Calculated properties

Q: What does DFT-r2SCAN give for one H atom captured by the Ti monovacancy in tetragonal TiTaN2 (space group #141) (H adjacent to 1 N, with N of the host shifted off the regular lattice sites) (remark: the real crystal is probably full of vacancies, unlike this ideal one)?
A: The shortest H-N interatomic distance is 1.02 Å, the d(H–V_Ti) with the vacancy at the nearest ideal Ti site is 0.38 Å and the H displacement from the center of the nearest N vacancy is 1.8 Å.